{"formula": "Cu2AuSb", "sg": "F-43m", "xc": "LDA", "electronic density of states near the Fermi level (within about 0.2 eV) [states/eV per atom]": 0.433, "mean Fermi speed [10⁵ m/s]": 5.494}
{"formula": "TaNb2C3", "sg": "Immm", "case": "-1.2% biaxial strain in the (100) plane", "xc": "PW91", "electronic density of states near the Fermi level (within about 0.2 eV) [states/eV per atom]": 0.333}
{"formula": "TiNiGe2", "sg": "Pmn21", "xc": "PBE", "electronic density of states near the Fermi level (within about 0.2 eV) [states/eV per atom]": 0.494}
{"formula": "InBN2", "sg": "P-6m2", "xc": "r²SCAN+rVV10", "electronic density of states near the Fermi level (within about 0.2 eV) [states/eV per atom]": 0.112}
{"formula": "TiVMoN3", "sg": "P3m1", "case": "at 6 GPa", "xc": "PBE", "electronic density of states near the Fermi level (within about 0.2 eV) [states/eV per atom]": 0.518}
{"formula": "NaCl-type hafnium carbide", "case": "[001], [110] shear strain component = +2.25%", "xc": "LDA", "electronic density of states near the Fermi level (within about 0.2 eV) [states/eV per atom]": 0.144, "strain-induced change in total energy [meV per atom]": 3.317, "stress in shear [GPa]": 4.024}
{"formula": "CrVH", "sg": "No. 8", "xc": "PBE", "electronic density of states near the Fermi level (within about 0.2 eV) [states/eV per atom]": 0.609, "mean Fermi speed [10⁵ m/s]": 2.816}
{"formula": "WRuCN", "sg": "No. 25", "xc": "PBE", "electronic density of states near the Fermi level (within about 0.2 eV) [states/eV per atom]": 0.749, "mean Fermi speed [10⁵ m/s]": 3.081}
{"formula": "Ge3C2", "sg": "No. 8", "case": "-0.75% (001) biaxial strain", "xc": "PBE", "electronic density of states near the Fermi level (within about 0.2 eV) [states/eV per atom]": 0.228, "strain-induced change in total energy [meV per atom]": 0.969, "average in-plane stress (tensile positive) [GPa]": -1.157}
{"formula": "Cu4SnAs", "sg": "P4mm", "xc": "PBEsol", "electronic density of states near the Fermi level (within about 0.2 eV) [states/eV per atom]": 0.305}
{"formula": "Sn2Ag5Zr", "sg": "No. 25", "case": "-2% (100) biaxial strain", "xc": "r2SCAN", "electronic density of states near the Fermi level (within about 0.2 eV) [states/eV per atom]": 0.451, "strain-induced change in total energy [meV per atom]": 7.519, "average in-plane stress (tensile positive) [GPa]": -3.085}
{"formula": "L10 NiFe", "sg": "P4/mmm", "case": "-0.5% biaxial strain in the (001) plane", "xc": "PW91", "electronic density of states near the Fermi level (within about 0.2 eV) [states/eV per atom]": 0.631, "mean Fermi speed [10⁵ m/s]": 4.536, "spin polarization near the Fermi level [%]": -40.40, "largest atomic spin magnetic moment [Bohr magnetons]": 2.658, "expt.": "unstrained Fe0.5Ni0.5 (alloy, Fm-3m): ordered moment = 2.54 μB (single crystal, for Fe, 300 K, disordered, neutron scattering)"}
{"formula": "TaTiRe2", "sg": "P2/m", "case": "-1.5% biaxial strain in the (001) plane", "xc": "PBEsol", "electronic density of states near the Fermi level (within about 0.2 eV) [states/eV per atom]": 0.495, "strain-induced change in total energy [meV per atom]": 9.504, "average in-plane stress (tensile positive) [GPa]": -6.587}
{"formula": "WHfSSe3", "sg": "P3m1", "xc": "PBE", "electronic density of states near the Fermi level (within about 0.2 eV) [states/eV per atom]": 0.155}
{"formula": "HfTa2WC4", "sg": "R3m", "xc": "r2SCAN", "electronic density of states near the Fermi level (within about 0.2 eV) [states/eV per atom]": 0.295}
{"formula": "delafossite CuPrO2", "case": "uniaxial strain ε = -1% along [1-100]", "xc": "PBE", "remark": "doubtful: the cells may be in different spin or electronic states, so their differences needn't come from the stated change", "electronic density of states near the Fermi level (within about 0.2 eV) [states/eV per atom]": 1.019, "mean Fermi speed [10⁵ m/s]": 0.565, "strain-induced change in total energy [meV per atom]": -1.198}
{"formula": "fcc cadmium", "xc": "r2SCAN", "electronic density of states near the Fermi level (within about 0.2 eV) [states/eV per atom]": 0.366}
{"formula": "Sn3Na", "sg": "No. 221", "case": "uniaxial strain ε = +1.2% along [001]", "xc": "r2SCAN", "electronic density of states near the Fermi level (within about 0.2 eV) [states/eV per atom]": 0.429, "strain-induced change in total energy [meV per atom]": 0.618, "longitudinal stress in uniaxial tension (+) or compression (−) [GPa]": 0.475}
{"formula": "BTaSi2", "sg": "No. 160", "case": "at p = 8 GPa", "xc": "PBEsol", "electronic density of states near the Fermi level (within about 0.2 eV) [states/eV per atom]": 0.372, "mean Fermi speed [10⁵ m/s]": 5.882}
{"formula": "TlAuLi2", "sg": "No. 216", "xc": "PBE", "electronic density of states near the Fermi level (within about 0.2 eV) [states/eV per atom]": 0.310, "mean Fermi speed [10⁵ m/s]": 10.22}
{"formula": "rock-salt TiC", "sg": "Fm-3m", "xc": "PBEsol", "electronic density of states near the Fermi level (within about 0.2 eV) [states/eV per atom]": 0.149, "mean Fermi speed [10⁵ m/s]": 5.603}
{"formula": "B2 AlIr", "sg": "No. 221", "case": "at p = 4 GPa", "xc": "optB88-vdW", "remark": "doubtful", "electronic density of states near the Fermi level (within about 0.2 eV) [states/eV per atom]": 0.261}
{"formula": "MoSiC2", "sg": "No. 160", "xc": "PBEsol", "electronic density of states near the Fermi level (within about 0.2 eV) [states/eV per atom]": 0.394, "mean Fermi speed [10⁵ m/s]": 3.127, "unscreened plasma energy averaged over polarisation directions [eV]": 3.124, "unscreened plasma energy in the basal plane [eV]": 3.437, "c-axis unscreened plasma energy [eV]": 2.379, "direction-averaged ρλ [10⁻¹⁶ Ω m²]": 18.91}
{"formula": "PtAlMo6", "sg": "No. 200", "xc": "WC", "electronic density of states near the Fermi level (within about 0.2 eV) [states/eV per atom]": 0.604}
{"formula": "La2Al3In", "sg": "Pmm2", "xc": "PBEsol", "electronic density of states near the Fermi level (within about 0.2 eV) [states/eV per atom]": 0.540, "polycrystalline shear modulus in the Voigt-Reuss-Hill approximation [GPa]": 46.42, "VRH Young's modulus [GPa]": 112.5}
{"formula": "rocksalt zirconium carbide", "xc": "PBE", "electronic density of states near the Fermi level (within about 0.2 eV) [states/eV per atom]": 0.153, "mean Fermi speed [10⁵ m/s]": 5.615}
{"formula": "YLaTe6", "sg": "No. 38", "case": "+1.6% (001) biaxial strain", "xc": "PBE", "remark": "doubtful", "electronic density of states near the Fermi level (within about 0.2 eV) [states/eV per atom]": 0.304}
{"formula": "WTaO4", "sg": "No. 65", "case": "at p = 5 GPa", "xc": "PBEsol", "remark": "doubtful", "electronic density of states near the Fermi level (within about 0.2 eV) [states/eV per atom]": 0.413}
{"formula": "Nb2Ti3N5", "sg": "No. 166", "xc": "PBEsol", "electronic density of states near the Fermi level (within about 0.2 eV) [states/eV per atom]": 0.401}
{"formula": "CSi7", "sg": "No. 8", "case": "+0.75% (001) biaxial strain", "xc": "PBEsol", "electronic density of states near the Fermi level (within about 0.2 eV) [states/eV per atom]": 0.071, "strain-induced change in total energy [meV per atom]": 1.254, "average in-plane stress (tensile positive) [GPa]": 1.532}
{"formula": "VTa2N3", "sg": "No. 71", "xc": "revPBE", "electronic density of states near the Fermi level (within about 0.2 eV) [states/eV per atom]": 0.503, "spin polarization near the Fermi level [%]": 24.96, "largest atomic spin magnetic moment [Bohr magnetons]": 1.403}
{"formula": "HfSTe", "sg": "No. 156", "case": "uniaxial strain ε = -2% along [11-20]", "xc": "AM05", "electronic density of states near the Fermi level (within about 0.2 eV) [states/eV per atom]": 0.254, "mean Fermi speed [10⁵ m/s]": 4.271}